DFT results

CuScSe4Zn2 [I-42m] (-3% (001) biaxial strain, out-of-plane dimension fixed) was studied in DFT (PBE), where its theoretical Eg equals 1.32 eV.
Within hybrid DFT (HSE06), half-Heusler HfPtGe [F-43m] is found to have a theoretical Eg of 1.49 eV.
Within DFT (r2SCAN), As5NiOs3Sb3 [Pm] ((001) plane strained biaxially by -1%) is found to have a theoretical Eg of 0.00 eV.
Within PBE+D3(BJ), Al2GaInO6 [R3] is found to have a theoretical Eg of 2.95 eV.
Experiment gives unstrained TiO2 (brookite, Pbca) a band gap of 3.2 eV (approximate). Within LDA+U, brookite TiO2 [Pbca] (+1.6% biaxial strain in the (010) plane, other dimensions held) is found to have a theoretical Eg of 2.74 eV.
Within RPBE, O8Si3Zr [Fmm2] is found to have a theoretical Eg of 4.85 eV.
Within PBE+D3(BJ), NbS4Ta [P2/m] (at a pressure of 1 GPa) is found to have a theoretical Eg of 0.00 eV.
CdHgTe2 [Cm] was studied in PBE+D3(BJ), where its theoretical Eg equals 0.00 eV.